Computed values

CaRh6As4 (P-6m2)
functional: r²SCAN+SOC
density of states within about 0.4 eV of the Fermi level: 0.455 states/eV per atom

ordered NbMoS3.5Se0.5 (P3m1), neutral vacancy on the S sublattice (V_S) (site 6 of 7), supercell size: 36 atoms
functional: vdW-DF
density of states within about 0.4 eV of the Fermi level: 0.469 states/eV per atom

Ba2Au4Ga3Sb (P-4m2), Sb-site Sn (Sn_Sb), 1 of 4 replaced
functional: N12
density of states within about 0.4 eV of the Fermi level: 0.502 states/eV per atom

La4PtSeS2 (P2/m), Se-site P (P_Se), 1 of 4 replaced
functional: mBEEF
density of states within about 0.4 eV of the Fermi level: 0.708 states/eV per atom

Ba6PdN (R-3), As substituting for N, 1 in 4
functional: HSE06
density of states within about 0.4 eV of the Fermi level: 0.816 states/eV per atom

Ta4Os3Ru (C2)
functional: r²SCAN
density of states within about 0.4 eV of the Fermi level: 0.591 states/eV per atom
energy of mixing from TaRu and TaOs in the Imma structure: -5.073 meV/atom

CrRh3 (Pm-3m)
functional: LDA
density of states within about 0.4 eV of the Fermi level: 1.085 states/eV per atom
spin polarisation near the Fermi level: 32.22 %
largest spin moment on one atom: 1.588 μB

marcasite-type ruthenium dinitride, Ru-site Li (Li_Ru), 1 of 8 replaced
functional: PBEsol
density of states within about 0.4 eV of the Fermi level: 0.438 states/eV per atom

PdCuO2 (R-3m)
functional: optPBE-vdW
density of states within about 0.4 eV of the Fermi level: 0.775 states/eV per atom

Sc3VRu4 (P4/mmm), Hf substituting for Sc (14-fold site), 1 in 12
functional: r²SCAN+SOC
density of states within about 0.4 eV of the Fermi level: 0.509 states/eV per atom

Y4P3Sb (Cmmm)
functional: PBEsol
density of states within about 0.4 eV of the Fermi level: 0.153 states/eV per atom

SrAu3Si2 (P-1), Si-site Ga (Ga_Si) (6-fold site), 1 of 8 replaced
functional: HSE06
density of states within about 0.4 eV of the Fermi level: 0.302 states/eV per atom